Computed values

mBEEF predicts that Vac_Zn^0 in monoclinic SrMg8Zn4 [C2/m, monoclinic] (26-atom cell) has a density of states within about 0.4 eV of the Fermi level of 0.397 states/eV per atom.
DFT-HSE06 gives Pb_Pt (next to 11 Fe and 1 Mn) in monoclinic MnFe8Pt3 [P2/m, monoclinic] (1 in 6) (remark: not the ground state) a density of states within about 0.4 eV of the Fermi level of 0.308 states/eV per atom, a spin polarisation near the Fermi level of -40.37 %, a net spin moment of the cell of 57.58 μB and a largest spin moment on one atom of 3.967 μB.
SG4 predicts that monoclinic WMo8Pt3 [P2/m, monoclinic] has a density of states within about 0.4 eV of the Fermi level of 0.852 states/eV per atom.
rev-vdW-DF2 predicts that Vac_Al^0 in tetragonal Y3Al2 [P4/mbm, tetragonal] (30-atom cell) has a density of states within about 0.4 eV of the Fermi level of 1.254 states/eV per atom.
DFT-HSE06 predicts that Vac_Mg^0 (next to 7 Cu, 1 Ir and 6 Mg) in trigonal Mg3IrCu2 [P-3m1, trigonal] (48-atom cell) has a density of states within about 0.4 eV of the Fermi level of 0.256 states/eV per atom.
HISS gives Al_Pt (next to 8 Pt and 4 W) in tetragonal WPt6Ni [P4/mmm, tetragonal] (1 in 24) (remark: doubtful: the cell isn't fully relaxed) a density of states within about 0.4 eV of the Fermi level of 0.347 states/eV per atom, a spin polarisation near the Fermi level of -22.93 %, a net spin moment of the cell of 4.454 μB and a largest spin moment on one atom of 0.995 μB.
r2SCAN+SOC predicts that Nb_Mo^0 in monoclinic Nb4MoSi3 [C2/c, monoclinic] (32-atom cell) has a density of states within about 0.4 eV of the Fermi level of 0.540 states/eV per atom.
optB88-vdW predicts that O_i^0 in rhombohedral TiCuAl5 [R3m, rhombohedral] (28-atom cell) has a density of states within about 0.4 eV of the Fermi level of 0.545 states/eV per atom.
DFT-HSE06 predicts that rhombohedral Ba8AuAg3 [R-3m, rhombohedral] has a density of states within about 0.4 eV of the Fermi level of 0.884 states/eV per atom.
N12 gives tetragonal TaNi3Al2 [P4/mmm, tetragonal] a density of states within about 0.4 eV of the Fermi level of 0.636 states/eV per atom.
WC predicts that monoclinic Ru5Ge [P2/m, monoclinic] has a density of states within about 0.4 eV of the Fermi level of 1.078 states/eV per atom.
DFT-r2SCAN gives triclinic In6As5Sb [P-1, triclinic] a density of states within about 0.4 eV of the Fermi level of 0.449 states/eV per atom.
mBEEF gives a neutral Mg interstitial in Mg14InSn [P4/mmm] (32-atom cell) a density of states within about 0.4 eV of the Fermi level of 0.392 states/eV per atom.
DFT-r2SCAN predicts that Zn_i^0 in monoclinic La6PtZn5 [C2/m, monoclinic] (36-atom cell) has a density of states within about 0.4 eV of the Fermi level of 0.779 states/eV per atom.
DFT-r2SCAN gives Ti2Co2Cu2GaIn [P-4m2] a density of states within about 0.4 eV of the Fermi level of 0.771 states/eV per atom.
DFT-PBEsol predicts that Vac_Ag^0 (site 1 of 3) in monoclinic Sc6IrAg5 [C2/m, monoclinic] (36-atom cell) has a density of states within about 0.4 eV of the Fermi level of 0.859 states/eV per atom.
DFT-r2SCAN predicts that Ni substituting for Zn in Pd8AuZn2 [Immm] (1 in 6) has a density of states within about 0.4 eV of the Fermi level of 0.905 states/eV per atom, a spin polarisation near the Fermi level of -15.46 %, a net spin moment of the cell of 3.325 μB and a largest spin moment on one atom of 1.214 μB.
HSE12 predicts that CaIrGa3 [I4mm] has a density of states within about 0.4 eV of the Fermi level of 0.372 states/eV per atom.
HISS predicts that tetragonal Sc4PdIn3 [P4/mmm, tetragonal] has a density of states within about 0.4 eV of the Fermi level of 0.506 states/eV per atom.
vdW-DF3-opt2 gives cubic Pd6Ag2B [Fm-3m, cubic] (remark: doubtful) a density of states within about 0.4 eV of the Fermi level of 0.529 states/eV per atom.
DFT-PBEsol predicts that cubic Zr4Fe3RuCo16 [P-43m, cubic] has a density of states within about 0.4 eV of the Fermi level of 1.255 states/eV per atom, a spin polarisation near the Fermi level of -56.03 %, a largest spin moment on one atom of 2.788 μB and an energy of mixing from ZrFeCo4 and ZrRuCo4 in the F-43m structure of 1.966 meV/atom.
MS-PBEl gives hexagonal Co3Zn [P-6m2, hexagonal] a density of states within about 0.4 eV of the Fermi level of 0.724 states/eV per atom, a spin polarisation near the Fermi level of -49.23 % and a largest spin moment on one atom of 1.839 μB.
DFT-PBEsol gives tetragonal K2TiFeO6 [P4mm, tetragonal] a density of states within about 0.4 eV of the Fermi level of 0.291 states/eV per atom, a spin polarisation near the Fermi level of 19.39 % and a largest spin moment on one atom of 1.909 μB.
DFT-PBEsol predicts that Na substituting for Mo in A15 Mo3Si [Pm-3n] (1 in 24) has a density of states within about 0.4 eV of the Fermi level of 0.497 states/eV per atom.